DFT results

Within r²SCAN+rVV10, WPbS₂Se₂ [P3̄m1] is found to have a volume of 22.5 Å³/atom.
Within MACE-MPA-0 (machine-learned potential), Sr₂BaO₃ [C2/m] is found to have a transverse speed of sound in a polycrystal of 3.006 km/s and an elastic Debye temperature of 372.6 K.
NiPd3Ge4 [Pm] was studied in SOGGA11 (remark: doubtful: it includes the strain energy of another functional's geometry), where its energy of formation equals -0.50 eV/atom.
Pd₂Ir [Pnma] was studied in PET-OMat-S (machine-learned potential), where its energy of formation equals 0.13 eV/atom.
Mo₂Ti₂CN [Imm2] was studied in r2SCAN, where its lattice constant a equals 4.179 Å, its lattice constant b equals 4.271 Å, its lattice constant c equals 8.502 Å, its density equals 6.864 g/cm³, its mean distance to the nearest neighbour equals 2.035 Å and its shortest distance from Ti to its first shell of neighbours equals 2.006 Å.
InFe₂Y₂ [Cmmm] was studied in HSE06, where its calculated band gap equals 0.00 eV.
CuNi₆Fe [P4/mmm] was studied in HSE06 (remark: doubtful), where its volume equals 11.2 Å³/atom.
Within PBEsol, tetragonal MgF₂ ((110) biaxial strain, ε = +1%) is found to have a static permittivity of 5.6. Measurements on unstrained MgF2 (P42/mnm) find a static permittivity of 5.1 (hundreds of MHz to tens of GHz).